First-principles data

crystal, symmetry, case, theory, remark, result
tetragonal magnesium indium selenide (MgIn2Se4), #82, -, DFT (r2SCAN), -, ρ_calc 4.684 g/cm³; mean nearest-neighbour distance 2.593 Å; unit-cell parameter a 5.888 Å; lattice parameter c 11.65 Å; In-site bond length averaged over the 4 nearest neighbours 2.605 Å
trigonal Mg3Zn3S4Te2, #156, -, MACE-MPA-0 (machine-learned potential), without LO-TO splitting, highest-frequency Γ mode without LO–TO splitting 339 1/cm
In7AlAs8, R3m, -, PBE0-1/3, -, calculated energy band gap 1.62 eV
orthorhombic ordered In0.5Al0.5P0.5As0.5, #25, uniaxial strain ε = +0.75% along [001], PET-MAD-S 1.6 (machine-learned potential), -, lowest optical phonon frequency at Γ (imaginary shown as negative) 50.83 1/cm